First-principles data

We ran HSE06-D3//r2SCAN+rVV10 on MoO2Cl2 adsorption on Si(100)-2×1 with a single Cl on each atom of every dimer (molecularly adsorbed at 0.85 per nm²) (remark: not checked against measurements; at best metastable, as a reacted form is lower in r2SCAN+rVV10) and found that its Ead (negative values indicate attraction to the surface) is -0.41 eV.
When tBuOH adsorbed on amorphous HfO2 with 6.7 OH per nm² (molecularly adsorbed at 0.84 per nm²) is calculated with rev-vdW-DF2//r2SCAN+rVV10 (remark: not checked against measurements; one small patch, and a learned potential made the glass), the Ead (negative values indicate attraction to the surface) is -1.02 eV.
When phenol adsorbed on amorphous SiO2 with 4.1 OH per nm² (coverage 0.69 per nm², intact) is calculated with RPBE-D3//r2SCAN+rVV10 (remark: the same calculation in r2SCAN+rVV10 missed its lab check; one small patch, and a learned potential made the glass; the surface is metastable, as it has a lower form), the Ead (negative values indicate attraction to the surface) is -1.02 eV.
When the AlHCl2 adsorbate on Mo(110) is calculated with rev-vdW-DF2 (remark: this method missed its lab check; some starts fell apart, so it may be short-lived), the adsorption energy, with more negative values meaning stronger binding is -2.60 eV and the formation energy referenced to solid Al and gas-phase HCl and H2 is -4.27 eV.
When Ti(OiPr)4 adsorbed on bare Ru(0001) (molecularly adsorbed at 0.63 per nm²) is calculated with r2SCAN+rVV10 (remark: this method missed its lab check), the Ead (negative values indicate attraction to the surface) is -3.31 eV.
When Ta(NMe2)5 adsorbed on amorphous Al2O3 with 7.2 OH per nm² (molecularly adsorbed at 0.45 per nm²) is calculated with ωB97M-V//r2SCAN+rVV10 (remark: not checked against measurements; partly dissociated, with a bond stretched by over 18%; one small patch, and a learned potential made the glass; the surface is metastable, as it has a lower form; at best metastable, as a reacted form is lower in r2SCAN+rVV10; a bond of the surface opens), the Ead (negative values indicate attraction to the surface) is -1.78 eV.